According to PET-OMAD-S (machine-learned potential), SnGe in I-4m2 (+1% biaxial strain in the (110) plane, other dimensions held) has an energy difference ΔE with respect to the unstrained lattice of 1.964 meV atom⁻¹ and a mean in-plane stress σ_∥ (positive = tensile) of 1.338 GPa.

According to DFT-PBE, orthorhombic CuHgSBr in #51 (+1% biaxial strain in the (100) plane) has an energy difference ΔE with respect to the unstrained lattice of 0.566 meV atom⁻¹ and a mean in-plane stress σ_∥ (positive = tensile) of 0.397 GPa.

According to PET-MAD-S 1.6 (machine-learned potential), a sheet of NbSe2 (niobium diselenide) (+2.4% uniaxial strain in its plane, at right angles to a shortest lattice vector) has an energy difference ΔE with respect to the unstrained lattice of 3.374 meV atom⁻¹ and a uniaxial membrane stress (negative in compression) of 1.253 N/m.

According to rigid-ion Morse (force field), ZrTiO4 in Cmmm (+1.5% uniaxial strain along [001], other dimensions held) has an energy difference ΔE with respect to the unstrained lattice of 3.617 meV atom⁻¹ and a uniaxial stress (tension positive) of 6.557 GPa.

At the DFT-PBEsol level, orthorhombic Ba2CaTi3O9 in #65 (+2.4% shear strain between [001] and [100]) shows an energy difference ΔE with respect to the unstrained lattice of 2.486 meV atom⁻¹ and a shear stress τ of 2.749 GPa.

According to DFT-PBEsol, Ge2Si3 in Cm (-3% biaxial strain in the (010) plane, other dimensions held) (remark: doubtful) has an energy difference ΔE with respect to the unstrained lattice of 26.98 meV atom⁻¹.

At the DFT-PBEsol level, a sheet of VReS4 (-1% biaxial strain in its plane) shows an energy difference ΔE with respect to the unstrained lattice of 3.304 meV atom⁻¹ and an average in-plane stress σ_2D (+ tensile, − compressive) of -1.748 N/m.

At the PET-OMAD-S (machine-learned potential) level, BaCuF4 in Cmc21 (-1% uniaxial strain along [001]) shows an energy difference ΔE with respect to the unstrained lattice of 0.257 meV atom⁻¹ and a uniaxial stress (tension positive) of -0.600 GPa.

According to DFT-PBEsol, orthorhombic In3Sn2 in #69 (+2.4% biaxial strain in the (001) plane) (remark: doubtful) has an energy difference ΔE with respect to the unstrained lattice of 2.949 meV atom⁻¹.

At the DFT (r2SCAN) level, tetragonal Hg2GeSe4 in #82 (+0.5% biaxial strain in the (100) plane) shows an energy difference ΔE with respect to the unstrained lattice of 0.127 meV atom⁻¹ and a mean in-plane stress σ_∥ (positive = tensile) of 0.193 GPa.

According to MACE-MPA-0 (machine-learned potential), hexagonal AuAg3In2 in #187 (+3.6% biaxial strain in the (0001) plane) has an energy difference ΔE with respect to the unstrained lattice of 18.68 meV atom⁻¹ and a mean in-plane stress σ_∥ (positive = tensile) of 3.821 GPa.

According to DFT-PBE, trigonal In2AlP2As in #156 (+3% biaxial strain in the (0001) plane, other dimensions held) has an energy difference ΔE with respect to the unstrained lattice of 20.20 meV atom⁻¹ and a mean in-plane stress σ_∥ (positive = tensile) of 3.974 GPa.

At the CHGNet 0.3.0 (machine-learned potential) level, monoclinic Ti2VCN2 in #12 (-1.5% biaxial strain in the (100) plane) shows an energy difference ΔE with respect to the unstrained lattice of 3.562 meV atom⁻¹ and a mean in-plane stress σ_∥ (positive = tensile) of -4.058 GPa.

According to DFT-PBE, zinc-blende aluminium phosphide (+1.5% biaxial strain in the (001) plane) has an energy difference ΔE with respect to the unstrained lattice of 3.615 meV atom⁻¹ and a mean in-plane stress σ_∥ (positive = tensile) of 1.823 GPa.

According to DFT-PBE, Ba3HfTi2O9 in P4mm (-2% uniaxial strain along [001]) has an energy difference ΔE with respect to the unstrained lattice of 1.692 meV atom⁻¹ and a uniaxial stress (tension positive) of -2.329 GPa.

At the PET-OMat-S (machine-learned potential) level, monoclinic CdMnO2 in #12 (+0.8% uniaxial strain along [100]) (remark: doubtful) shows an energy difference ΔE with respect to the unstrained lattice of 0.305 meV atom⁻¹ and a uniaxial stress (tension positive) of 1.030 GPa.

According to GFN1-xTB (tight binding), trigonal Sn4Ge7Si in #156 (+2.25% shear strain between [0001] and [11-20]) has an energy difference ΔE with respect to the unstrained lattice of 0.744 meV atom⁻¹ and a shear stress τ of 0.402 GPa.

According to DFT-PBEsol, trigonal Sn3Ge5 in #156 (+1% biaxial strain in the (0001) plane, other dimensions held) has an energy difference ΔE with respect to the unstrained lattice of 1.937 meV atom⁻¹ and a mean in-plane stress σ_∥ (positive = tensile) of 1.301 GPa.

According to GFN1-xTB (tight binding), TiN (titanium mononitride) (+0.75% biaxial strain in the (001) plane) has an energy difference ΔE with respect to the unstrained lattice of 1.621 meV atom⁻¹ and a mean in-plane stress σ_∥ (positive = tensile) of 2.777 GPa.

At the MACE-MPA-0+D3(BJ) (machine-learned potential) level, triclinic Hf2ZrSi3N8 in #1 (-1% biaxial strain in the (010) plane) shows an energy difference ΔE with respect to the unstrained lattice of 2.233 meV atom⁻¹ and a mean in-plane stress σ_∥ (positive = tensile) of -3.184 GPa.

At the DFT-PBEsol level, a sheet of ScBiSb2Te6 (+1.5% biaxial strain in its plane) shows an energy difference ΔE with respect to the unstrained lattice of 3.009 meV atom⁻¹ and an average in-plane stress σ_2D (+ tensile, − compressive) of 1.005 N/m.

According to AM05, rhombohedral PbCdSeTe in #160 (-1.6% uniaxial strain along [0001]) has an energy difference ΔE with respect to the unstrained lattice of 0.950 meV atom⁻¹ and a uniaxial stress (tension positive) of -0.679 GPa.

At the PET-MAD-S 1.6 (machine-learned potential) level, Li9Ge4 in P63/mmc (+1.2% uniaxial strain along [0001]) shows an energy difference ΔE with respect to the unstrained lattice of 0.731 meV atom⁻¹ and a uniaxial stress (tension positive) of 1.242 GPa.

At the rigid-ion Morse (force field) level, clinoenstatite (magnesium metasilicate) (+0.8% biaxial strain in the (010) plane) shows an energy difference ΔE with respect to the unstrained lattice of 0.858 meV atom⁻¹ and a mean in-plane stress σ_∥ (positive = tensile) of 1.582 GPa.